Simulation summary

Compound, Theory, log10 of the forward rate constant in s⁻¹ at 200 °C, log10 of the forward rate constant in s⁻¹ at 300 °C, log10 of the forward rate constant in s⁻¹ at 400 °C, "log₁₀(k_−1/s⁻¹), reverse step, per site with θ = 1 for each reacting adsorbate, T = 300 °C"
the reaction cyclo[C(C(CH2)2)CH(O)CHC(CH)CHCH]* → cyclo[C(C(CH2)2)CH(O)CHC(C)CHCH]* + H* on Ru(0001), harmonic transition-state theory on RPBE//rev-vdW-DF2, 10.2, 10.7, 11.1, 8.0
"MoO* + * → Mo* + O* on Mo(321), with * a surface site", harmonic transition-state theory on RPBE//rev-vdW-DF2, 7.1, 8.1, 8.8, 9.8